r2SCAN on r2SCAN+rVV10 geometries run on Co(0001) (clean surface), surface Co atom (bonded to H and 9 Co; level with the adsorbate-free surface's top heavy atom; one of 2 alike) beside the adsorbed product of the step GeH4 → GeH3* + H*, adsorption density 1.19 nm⁻² (remark: the product may have lower forms) finished: Bader charge of Co (ground state) = 0.06 e, Bader charge of Co (with the core hole, counting its charge) = -0.05 e, local spin moment of Co (ground state) = 1.80 μB, local spin moment of Co (with the core hole) = 0.47 μB
DFT-r2SCAN run on Pd₂Si [P-62m, hexagonal], Co_Pd defect, most favorable crystallographically distinct site finished: Bader charge of Co = -0.23 e, magnetic moment of Co = 0 μB, relaxation volume = -4.9 Å³, shortest Co-Si distance = 2.29 Å, shortest Co-Pd distance = 2.78 Å